1. rhombohedral MgB<sub>9</sub>N(0001) with a cubic Ir<sub>2</sub>P(100) overlayer: r²SCAN+rVV10 (remark: this method failed a lab check: work of separation) ideal work of separation (W<sub>sep</sub>) 4.53 J m⁻²
2. rhombohedral KPrO<sub>2</sub>(10-14) covered by cubic AlSb(110): r²SCAN+rVV10 with HSE06 band edges (remark: 4f levels left out) VBO (AlSb − KPrO<sub>2</sub>) 1.87 eV, CBO (AlSb − KPrO<sub>2</sub>) -1.60 eV
3. I41/amd WB(001) on P63/mmc BaAgSb(10-10): r²SCAN+rVV10 (remark: this method failed a lab check: work of separation) ideal work of separation (W<sub>sep</sub>) 0.93 J m⁻²
4. crystalline Ag on top of ZrO<sub>2</sub>, with 7 interfacial O atoms per nm²: r²SCAN (remark: a learned potential made the glass) work function of the separated electrode 5.505 eV, unrelaxed work of adhesion 2.926 J m⁻²
5. NiBi<sub>2</sub>/AlGaSb<sub>2</sub>(110) contact: r²SCAN interface energy 0.57 J m⁻²
6. Be5Au on 6H-SiC(000-1): r²SCAN interface energy 1.40 J m⁻²
7. PdSi on 6H-SiC(0001): r²SCAN with HSE06 band edges (remark: this method failed its lab check) n-type barrier height 1.41 eV, p-type barrier height 1.50 eV
8. cubic ErNiSb(110) covered by orthorhombic P(010): r²SCAN+rVV10 with HSE06 band edges (remark: 4f levels left out) VBO (P − ErNiSb) 0.24 eV, CBO (P − ErNiSb) 0.24 eV
9. tetragonal Nd<sub>2</sub>O<sub>2</sub>Te(101) with a tetragonal Ga<sub>2</sub>Te<sub>5</sub>(100) overlayer: r²SCAN+rVV10 ideal work of separation (W<sub>sep</sub>) 0.37 J m⁻², d<sub>min</sub> (film–substrate) 3.29 angstrom, interface dipole 1.36 eV
10. Y<sub>0.9</sub>Al<sub>0.1</sub>O<sub>1.5</sub>/4H-SiC interface: r²SCAN (remark: a learned potential made the glass) insulator density 4.790 g cm⁻³, ε<sub>inf</sub> (insulator) 3.676
11. Cmc21 BaZnF4(010) on Pnma SrHfO3(001): r²SCAN+rVV10 with HSE06 band edges VBO (BaZnF<sub>4</sub> − SrHfO<sub>3</sub>) -2.13 eV, CBO (BaZnF<sub>4</sub> − SrHfO<sub>3</sub>) -0.70 eV
12. ZrSi2 on Si(110), with segregated Pd: r²SCAN with HSE06 band edges (remark: this method failed its lab check) n-type barrier height 0.49 eV, p-type barrier height 0.63 eV